Crystal, Space group, Case, Theory, Remark, Result
amorphous indium gallium oxide with an atomic In:Ga ratio of 1:5, -, "Ga atom (bonded to 4 O; 3.53 Å from the defect) at an O vacancy holding one H (charge +1; as H on metal; the missing O was bonded to 3 Ga; nearest metals Ga at 1.5 Å, Ga at 1.9 Å, Ga at 3.4 Å, Ga at 3.6 Å and Ga at 3.6 Å)", r²SCAN, such values missed their lab check; a learned potential made the glass; includes a lasting rearrangement of the glass, quadrupole interaction constant C_Q of the ⁷¹Ga nucleus -23.2 MHz; asymmetry parameter η of the electric field gradient tensor 0.52
Ru(10-10) (clean surface), -, "ordered monolayer of the phosphonic acid C12H27O3P (R-PO(OH)2 → RPO3H* + ½ H2, R = dodecyl), molecules packed at 4.36 per nm², 1 to a cell", rev-vdW-DF2, -, count of tail torsion angles in the gauche state 0 per cell; average number of bonds formed with the substrate 2 per molecule; mean bond length between adsorbate O and surface Ru 2.08 Å
MoP(PF3)4(ads) on β-Mo2N(001) (Mo/N-term.), -, -, rev-vdW-DF2, "this method missed its lab check; a pose with a barely broken bond is lower; some starts fell apart, so it may be short-lived", "reaction energy to form it from solid molybdenum and gaseous HF, PH3 and H2 -11.46 eV"
alpha-Al2O3, -, "Zr_Al–Zr_Al, ground-state configuration in each charge state", r²SCAN, the spin is unsure; not checked against measurements, "relaxation volume ΔV_rel of the 0 charge state 23.4 Å3; slope of the defect formation energy versus biaxial strain in the (001) plane (tensile positive) for charge state 0 -729 meV/%; slope of defect formation energy vs. axial tensile strain, uniaxial stress in the [100] direction, q = 0 -257 meV/%"
an extra Br atom in amorphous W2N, -, "in one cell, at the most stable site, with nearby atoms W 2.55, W 2.68, W 2.73, N 2.89, W 2.93, W 2.95, W 3.21 Å away", r²SCAN, "a most stable site has a host atom moved to another place, and a lower one may have been missed; a learned potential made the glass", "vibration frequency of the softest of the three bromine modes in a static host 119 cm⁻¹; Br vibrational frequency (host atoms fixed, middle of three modes) 156 cm⁻¹; highest of the three Br vibrational frequencies with host atoms fixed 202 cm⁻¹"
AlN(0001):H, -, "reaction AlCH3(g) + H* → AlH(CH3)* (insertion in a surface bond) at a surface Al atom, H on 3 of every 4 surface atoms, 1.00 nm² slab cell", transition-state theory on HSE06-D3(BJ)//r2SCAN+rVV10, not checked against measurements, "log₁₀ of the first-order rate constant for reaction from the adsorbed state, in s⁻¹, at 1100 °C 7.9; log₁₀ of the first-order rate constant for reaction from the adsorbed state, in s⁻¹, at 1350 °C 8.7; log₁₀ of the first-order rate constant for reaction from the adsorbed state, in s⁻¹, at 1600 °C 9.3"
amorphous 1:2:1 indium-gallium-zinc oxide, -, "In atom (bonded to 6 O at 2.11 to 2.27 Å), pristine, quenched model 7", r2SCAN with semicore states, "such values missed their lab check, which had only other elements; a learned potential made the glass", C_Q(¹¹⁵In) -136 MHz
"bare Ge(100), with buckled dimers (p(2×2))", -, "Cl atom (in Cl5Si2; bonded to Si; Cl-Si 2.07 Å; one of 4 alike) of reacted Si2Cl6 (split into Cl5Si2 (on Ge) and Cl (on Ge)), coverage 0.78 per nm²", r2SCAN ΔSCF on r2SCAN+rVV10 geometries, not checked against measurements; other products may be lower, "Cl 2p3/2 BE shift (reference: Cl attached to Si in Si2Cl6 vapor) -1.95 eV; initial-state contribution to the Cl 2p3/2 core-level shift relative to Cl bonded to Si in gas-phase Si2Cl6 -0.15 eV; Cl 2p3/2 BE shift due to final-state effects, referenced to Cl bound to Si in Si2Cl6 vapor -1.80 eV"
the product complex of the gas-phase protolysis Ir(CH2CHCHCH2)Cp + HI → Ir(CH2CHCHCH2)I + CpH, -, singlet, ωB97X-D3(BJ), -, d(Ir–C) for the bond broken by the reaction 2.14 Å; Mayer bond order of the Ir–C bond broken in the reaction 2.29; d(H–I) for the bond broken by the reaction 2.82 Å; Mayer bond order of the H–I bond broken in the reaction 0.00; Ir–I separation for the bond created by the reaction 2.66 Å; Mayer bond order of the Ir–I bond formed in the reaction 0.76
reaction Rh(acac)(cod)* → Rh(acac)* + cod* on Rh(211) precovered with 7.3 CO per nm², -, "1.78 nm² cell, acac: acetylacetonate, cod: 1,5-cyclooctadiene", harmonic transition-state theory on RPBE//rev-vdW-DF2, "DFT didn't follow the whole path; may be too fast, as any rise to the separated fragments isn't counted", "log10(reaction probability per collision from the gas) at 300 °C, site blocking by the layer ignored -57.0"
low-cristobalite SiO2(101) (single-silanol coverage: 4.9 nm⁻²), -, "band of the antisymmetric C-H stretch of CH3 bonded to N (the lower in wavenumber of 2 such; 6 modes per cell) at the reacting site after the step Hf-O-H* + Hf(NMe2)4 → Hf-O-Hf(NMe2)3* + HNMe2 (earlier: HfCl4 binds at O-H and loses Cl as HCl, then H2O replaces the grafted group's Cl with OH, releasing HCl (three times)), lateral cell size 1.6 nm²", rev-vdW-DF2, such values missed their lab check in r2SCAN+rVV10; the product may have lower forms, intensity-weighted mean harmonic frequency 2897 cm⁻¹
amorphous 2:1:3 indium-gallium-zinc oxide, -, "Zn atom (bonded to 4 O at 1.93 to 2.16 Å), pristine, quenched model 4", LAK on r2SCAN geometries, such values missed their lab check; a learned potential made the glass, ⁶⁷Zn quadrupolar coupling constant C_Q 22.5 MHz
half-monolayer (2×1) phase of O in triply coordinated sites on Mo(110), -, "C atom (in C13H17HfO; bonded to 3 H and C; 4.8 Å above the adsorbate-free surface's top heavy atom) of reacted Hf(MeCp)2Me(OMe) (split into C13H17HfO (on Mo and O) and CH3 (on Mo)), 0.55 nm⁻² coverage", r2SCAN on r2SCAN+rVV10 geometries, "other products may be lower; the hole is probably overscreened in this small cell; a charge-transfer final state, so the main line may lie higher", "Bader atomic charge q(C) in the core-hole final state, hole charge counted -1.10 e; ΔN_Bader of the adsorbate (core-hole state minus ground state, overestimates charge transfer) 0.50"
A-La2O3, -, "Sb_La, total spin moment of 1 μB in the -1 charge state and 0 μB in the -2 charge state, with a metastable structure in the -2 charge state", r²SCAN, one charge is never the lowest (negative U); the host also self-traps holes; such values missed their lab check, emission linewidth at 0 K for hole capture by the -2 charge state 0.44 eV
"Ti-site co-substituted α-PbO2-type TiO2 (2 Y + 1 Mo, 16-f.u. cell)", -, "minimum-energy configuration among those examined, at zero applied stress", r2SCAN+rVV10, this method missed its lab check; the rutile cell is partly reconstructed; the rutile cell can't hold a distortion that may lower it; the α-PbO2-type cell is partly reconstructed; these methods wrongly put other TiO2 phases below rutile; the α-PbO2-type cell's phonons weren't tested, total-energy difference (this phase minus rutile) -89.5 meV per formula unit
splitting of CCHCHCHCC* into CCHCHCHC* + C* on Si-terminated TiSi(210) (b < c < a axis setting), -, -, harmonic transition-state theory on optB88-vdW//rev-vdW-DF2, the same calculation in rev-vdW-DF2 missed its lab check on barriers, log10 k_fwd (s⁻¹) at 200 °C 0.7; log10 k_fwd (s⁻¹) at 300 °C 2.9; log10 k_fwd (s⁻¹) at 400 °C 4.4
clean GaAs(110) surface, -, "C atom (bonded to F and 2 C; one of 2 alike) of intact adsorbed hexafluorobutadiene, 0.74 nm⁻² coverage", r2SCAN ΔSCF on r2SCAN+rVV10 geometries, not checked against measurements, initial-state part of the C 1s shift (relative to C bonded to 2 C and F in gaseous C4F6) -0.21 eV
Au, Fm-3m, "Cu on Au's site at the 1/2⟨110⟩ 60° dislocation, Burgers vector 1/2⟨110⟩, line along ⟨110⟩, glide plane (111), one defect per 8.7 Å of line", RPBE on PBEsol geometries, the same calculation in r2SCAN missed its lab check in other metals, "defect–dislocation binding energy, positive for attraction 0.07 eV"
the gas-phase ligand exchange Rh(CH3)3F3 + Al(CH3)3 → Rh(CH3)4F2 + Al(CH3)2F, -, -, PW6B95-D3(BJ) on a saddle from the learned potential OrbMol-v2, "not checked against measurements; DFT didn't confirm this saddle; a species has a lower, rearranged form", "transition-state electronic energy relative to the separated reactants (doublet path, step 1 of 2) -232.6 kJ/mol; transition-state electronic energy relative to the separated reactants (doublet path, step 2 of 2) -330.8 kJ/mol"
amorphous 2:1:1 indium-gallium-zinc oxide, -, "Zn atom (neighbours O at 1.88, 2.05, 2.07 and 2.41 Å; H at 1.80 Å; nearest metal In at 2.83 Å; 1.8 Å from the defect) at an O vacancy holding one H (charge -1; as H on metal; the missing O was bonded to 1 Ga and 2 Zn; nearest metals Zn at 1.6 Å, Ga at 1.6 Å, Zn at 2.6 Å, Zn at 2.7 Å and Zn at 3.4 Å)", LAK ΔSCF on r2SCAN geometries, "not checked against measurements; a learned potential made the glass; it may ionize in a larger cell; metals trap two of the electrons, and in HSE06 such forms are almost never as stable as charge +1; without the cell's charged background, about 0.2 eV higher per unit of positive charge", Zn 2p BE shift vs. mean Zn BE of the defect-free film -0.16 eV
Ta(110) (clean surface), -, "ordered monolayer of the alkyne C20H38 (R-C≡CH → RCC* + ½ H2, R = octadecyl), molecules packed at 5.21 per nm², 2 to a cell", optB88-vdW on rev-vdW-DF2 geometries, not checked against measurements, reaction energy per molecule relative to the uncoated surface and gas-phase molecules (negative = favorable) -5.76 eV
wurtzite GaN with Be on 12.5% of the cation sites and Ge on 12.5% of the cation sites, -, "stress-free, one quasi-random Ga36Be6Ge6N48 cell", r2SCAN+rVV10, -, average Born effective charge of N perpendicular to the c axis -2.59 e; mean Born dynamical charge of N along [0001] or [001] (c axis) -2.72 e
amorphous HfO2 on amorphous SiO2, -, Hf atom (bonded to 5 O at 1.95 to 2.20 Å and 1 H at 2.02 Å; bonded to the added H; 0.8 Å into the amorphous HfO2 from the interface) at an O vacancy with added H (charge +1; 1.2 Å into the amorphous HfO2 from the interface) in a stack, HSE06 ΔSCF, atoms' shifts narrowly missed their lab check; one small model of the interface; the frozen core made Hf's shifts 21% too large in test molecules, Hf 4f CLS vs. the same atom with the defect absent 0.35 eV
amorphous 2:3:1 indium-gallium-zinc oxide, -, "O atom (bonded to 3 Ga; 1.97 Å from the defect) at an O vacancy holding two H (charge +2; as one H on metal and a hydroxyl; the missing O was bonded to 2 In and 2 Ga; nearest metals Ga at 1.9 Å, Ga at 2.4 Å, In at 2.5 Å, In at 3.0 Å and In at 3.4 Å)", r²SCAN, such values missed their lab check; a learned potential made the glass, ¹⁷O C_Q 4.70 MHz; asymmetry parameter η of the electric field gradient tensor 0.43